Calculated properties

Q: What does HSE06 on r²SCAN geometries give for N on Si's site at the perfect screw dislocation in SiC (space group F-43m) (Burgers vector 1/2⟨110⟩, line along ⟨110⟩, core structure: glide set, reconstructed with a double period, one defect per 12.3 Å of line) (remark: the same calculation in r2SCAN missed its lab check in Si; the core shifts or is rebuilt, so it depends on the defects' spacing)?
A: The binding energy to the dislocation (positive if they attract, Fermi level 0.49 eV above the valence band) is 2.93 eV and the binding energy to the dislocation (positive if they attract, Fermi level 2.23 eV above the valence band) is 3.15 eV.

Q: What does HSE06 on r²SCAN geometries give for Ag on Ge's site at the perfect screw dislocation in Ge (space group Fd-3m) (Burgers vector 1/2⟨110⟩, line along ⟨110⟩, core structure: glide set, reconstructed with a double period, one defect per 16.1 Å of line) (remark: the same calculation in r2SCAN missed its lab check in Si; an electronic state is unsure)?
A: The binding energy to the dislocation (positive if they attract, charge -1) is 1.54 eV and the binding energy to the dislocation (positive if they attract, charge 0) is 1.58 eV.